Simulation summary

According to r2SCAN + Landauer transport, Mn substituting for Al at the Σ9 (221)[1-10] symmetric tilt grain boundary in CsCl-type NiAl (1.35 solute atoms per nm²) (remark: this method missed its lab check on pure metals' clean boundaries; a lower structure may exist; what a magnetic solute adds depends strongly on the functional; may not be converged) has a solute-induced increase in specific grain boundary resistance of 0.030 fΩ m², an areal resistance of 1.14 fΩ m², an average reflection probability R of 54.8 % and an area-normalized Landauer conductance of 0.4797 ×10¹⁵ S/m².

At the LDA level, magnesium- and tin-codoped wurtzite GaN, with 8.33% and 8.33% of cation sites occupied, respectively (unstressed, one Ga40Mg4Sn4N48 SQS, +P to −P along the lowest unconstrained path located, 48 f.u. switched) (remark: not checked against measurements) shows a polarization switching barrier of 111.3 meV per formula unit.

At the r²SCAN level, diffusion of interstitial lanthanum in anatase (TiO2) (path: the lowest for long-range travel within one plane, charge +3) (remark: a rival form or path lies close; not checked against measurements) shows a minimum eigenvalue of ΔP_ij = P_ij(saddle) − ⟨P_ij(ground state)⟩, averaged over orientations, P being the elastic dipole tensor (positive for expansion) of -15.9 eV, a middle principal value of the elastic dipole difference between the transition state and the orientational average of the ground state, positive for expansion of -10.4 eV and a largest eigenvalue of ΔP_ij = P_ij(saddle) − ⟨P_ij(ground state)⟩ averaged over orientations (positive for lattice expansion) of 0.4 eV.

According to binary-encounter-Bethe (BEB) theory on G0W0 levels//ωB97X-D3(BJ), gaseous SiF3(NiPr2) (name: (diisopropylamino)trifluorosilane) (remark: not checked against measurements) has an electron-impact ionization rate constant (Maxwellian EEDF, T_e = 2 eV) of 3e-16 m³/s, an electron-impact ionization rate constant (Maxwellian EEDF, T_e = 3 eV) of 2.9e-15 m³/s, an electron-impact ionization rate constant (Maxwellian EEDF, T_e = 5 eV) of 2.3e-14 m³/s and an electron-impact ionization rate constant (Maxwellian EEDF, T_e = 10 eV) of 1.4e-13 m³/s.

According to BEEF-vdW + harmonic transition-state theory on rescaled rev-vdW-DF2 geometries and vibrations, inward O diffusion at the ε-TaN(10-11) surface with N termination (O overlayer of areal density 4.8 nm⁻² (4 atoms per cell), most weakly held atom penetrating from its optimal site on the surface to its optimal site no more than 2.15 Å beneath it, remainder left adsorbed) (remark: not checked against measurements; the saddle leads to a state with a displaced host atom; the saddle leads to a state with another adatom moved) has a log10 of the rate coefficient in 1/s at 200 °C of -19.1, a log10 of the rate coefficient in 1/s at 300 °C of -13.5 and a log10 of the rate coefficient in 1/s at 400 °C of -9.6.

At the LAK on r2SCAN geometries level, a Ga atom (bonded to 4 O; 3.01 Å from the defect) at interstitial H (charge +1; as a hydroxyl; nearest metals Ga at 2.4 Å, Ga at 2.4 Å, Ga at 2.8 Å, Ga at 3.0 Å and Ga at 3.3 Å) in Ga2O3 in the amorphous state (remark: such values missed their lab check; a learned potential made the glass) shows a C_Q(⁷¹Ga) of 32.9 MHz.

At the HSE level, a sulfur atom occupying a nitrogen lattice site next to a sulfur atom occupying a nitrogen lattice site in cubic BN [F-43m] (most favourable atomic arrangement for each defect charge) (remark: the pair may not be bound; not checked against measurements) shows a (2+/0) CTL above the VBM of 5.21 eV, a dε(+2/0)/dP, referenced to the VBM of 8 meV/GPa and a d[E_C − ε(+2/0)]/dP of -5 meV/GPa.

According to HSE, V_Si near the interface of SiO2 on strain-relaxed Si0.25Ge0.75(001) (2.4 Å deep in Si0.25Ge0.75 from interface 1, site coordinated by 2 Ge and 2 Si) (remark: one site in one model; includes a wider rearrangement of the stack; not converged with the cell's size; this method missed its lab check) has a thermodynamic charge-state transition energy (-1/-2) from the valence band top of Si0.25Ge0.75 of 0.52 eV, an E_CBM(Si0.25Ge0.75) − ε(-1/-2) of 0.31 eV, a (-1/-2) charge transition level above the VBM of amorphous SiO2 of 4.87 eV and an energy from the -1/-2 transition level up to the amorphous SiO2 CBM of 2.60 eV.

According to GGA-PBEsol, the band of the N-C stretch of CH2 bonded to C and N (mixed with the C-C stretch of CH3 bonded to C; the 3rd highest in wavenumber of 4 such; 2 modes per cell) at the reacting site after the step Hf(NEtMe)4 → Hf(NEtMe)3* + NEtMe* on clean β-Si3N4(0001) surface (in-plane cell area of 1.5 nm²) (remark: the product may have lower forms) has a ⟨d⟩ of the stretching bonds of 1.466 angstrom.

According to r2SCAN+rVV10, the band of the Si-O stretch of OH bonded to Si (mixed with the motion of the slab's own bonds; the higher in wavenumber of 2 such; 2 modes per cell) at the reacting site before the step O-HfCl3* + N2H4 → O-HfCl2(NHNH2)* + HCl (earlier: HfCl4 binds at O-H and loses Cl as HCl) on OH-terminated α-cristobalite SiO2(101) with 4.9 single Si-OH groups per nm² (in-plane cell area of 1.6 nm²) has a ⟨d⟩ of the stretching bonds of 1.615 angstrom, a k_∥ (Cartesian, interatomic, along the bond) of 28.7 eV/Å² and a contribution of the assigned motion to the band of 70 %.

At the HSE06-D3//r2SCAN+rVV10 level, EtSH adsorbed on zinc-blende ZnS(110), with one H2S for each top Zn, a third of them split into SH and H (non-dissociative adsorption, θ = 0.82 nm⁻²) (remark: not checked against measurements; at best metastable, as a reacted form is lower in r2SCAN+rVV10) shows an E_slab+ads − E_slab − E_ads,free of -0.46 eV.

At the rev-vdW-DF2 level, one Nb atom in Pt(111) (substitutional site, top surface layer) (remark: this method missed its lab check on pure metals) shows a formation energy of substitutional Nb on the Pt site (referenced to the elemental solids) of -2.45 eV and an impurity segregation energy, E(this site) − E(same site type 4.6 Å deep) of 0.95 eV.